Computed values

crystal & space group & case & measured & theory & result \\
\hline
L12 TiPt3 & Pm-3m & - & - & DFT-r2SCAN & formation energy -0.92 eV per atom \\
Cu2Se3 & #31 & - & - & r2SCAN+rVV10 & formation energy -0.14 eV per atom \\
InGeSi & #164 & - & - & DFT-r2SCAN & formation energy 0.01 eV per atom \\
B1 ZnO & - & - & ZnO (P63mc): band gap 3.4 eV (0 K) & DFT-HSE06 & calculated least direct gap 3.96 eV \\
Na2BeB2O5 & P21 & - & - & DFT-r2SCAN & shear modulus 45 GPa; Young's modulus 119 GPa \\
VBi3 & Cmce & (100) surface & - & r2SCAN+rVV10 & work function 4.13 eV \\
TiTl4O4 & #2 & - & - & r2SCAN+rVV10 & volume 19.7 Å³ per atom \\
Mn3TaN4 & P-43m & (331) surface & - & DFT-r2SCAN & surface energy 1.80 J/m² \\
VOF & #4 & - & - & r2SCAN+U & volume 10.8 Å³ per atom \\
Ga4O3 & Pca21 & - & - & DFT-r2SCAN & density 5.17 g/cm³; energy above competing phases 54 meV/atom; cohesive energy 4.30 eV/atom; states at Fermi level 0.05 per eV per atom \\
Be3B2C & #62 & - & - & diffusion Monte Carlo on cohesion (with LDA's fixed nodes) & cohesive energy by diffusion Monte Carlo 4.97 eV per atom \\
TaSc2FeS6 & #162 & - & - & r2SCAN+rVV10 & volume 19.4 Å³ per atom \\
Al6Ni4Fe & #71 & double counting: fixed, bands: pbesol, kelvin: 600 & - & PBEsol+DMFT at 600 K with a fixed double counting, paramagnetic & paramagnet's gap by DMFT 0.0 eV; mass enhancement by DMFT 1.36; electronic heat capacity coefficient γ by DMFT, per formula unit 13.5 mJ/(mol K²); paramagnet's largest lasting local moment along one axis by DMFT 0.43 μB; largest instantaneous local moment along one axis by DMFT 1.69 μB \\
Ge3MoO8 & C2/m & (20-1) surface & - & DFT-r2SCAN & surface energy 1.09 J/m² \\
Ni4MnSc & #216 & - & - & DFT-r2SCAN & volume 12.7 Å³ per atom \\
IrRhPtBiO6 & #5 & - & - & DFT-r2SCAN & formation energy -0.67 eV per atom \\
Mn3Ta3C & #123 & j: 0.57, double counting: fixed, bands: pbesol, kelvin: 600 & - & PBEsol+DMFT at 600 K with J = 0.57 eV and a fixed double counting, paramagnetic & paramagnet's gap by DMFT 0.0 eV; mass enhancement by DMFT 2.46; electronic heat capacity coefficient γ by DMFT, per formula unit 70.5 mJ/(mol K²); paramagnet's largest lasting local moment along one axis by DMFT 1.75 μB; largest instantaneous local moment along one axis by DMFT 2.59 μB \\
AuRh5C4 & #143 & - & - & DFT-r2SCAN & calculated band gap 0.00 eV \\
BaCs6Cl8 & #225 & - & - & DFT-HSE06 & calculated least direct gap 6.20 eV \\
LaNiMn2N3 & P4/nmm & - & - & DFT-r2SCAN & largest atomic moment 3.20 μB; magnetisation 0.02 T; size of the spin polarisation at Fermi level 38 %; lead of parallel spins over the best other order -67 meV per magnetic atom \\
Pd6NiSe4 & #18 & - & - & anisotropic Eliashberg theory in PBEsol & superconducting temperature by anisotropic Eliashberg theory 0.2 K \\
CoI2O8 & #40 & double counting: following, kelvin: 600 & - & PBEsol+DMFT at 600 K & magnetic ions' share of the states at the poorer edge of that gap 65 % \\
HfLaSbO6 & #11 & - & - & r2SCAN+rVV10 & density 7.02 g/cm³; energy above competing phases 25 meV/atom; cohesive energy 6.44 eV/atom \\
In2AgY2 & #194 & - & - & DFT-r2SCAN & formation energy -0.46 eV per atom \\